Calculated properties

Formula & System & Method & Remark & Result \\
\hline
a-InGaZnO (In:Ga:Zn = 3:2:1) & O atom (bonded to 1 In, 1 Ga and 1 Zn at 1.94 to 2.03 Å), defect-free, quenched sample 3 & HSE06 on r2SCAN geometries & such values missed their lab check; a learned potential made the glass & quadrupole coupling C_Q of ¹⁷O 3.92 MHz \\
low quartz (SiO$_2$) & C–Li defect pair ($\mathrm{C_{O}}$–$\mathrm{Li_{i}}$), net spin 2 μB at charge +1 and 1 μB at charge 0, in a metastable form at charge +1 & HISS & the pair isn't bound at some charges & mass-weighted displacement ΔQ between the charge states (+1/0) 1.95 amu^½ Å; largest displacement of an atom between the charge states (+1/0) 0.22 Å \\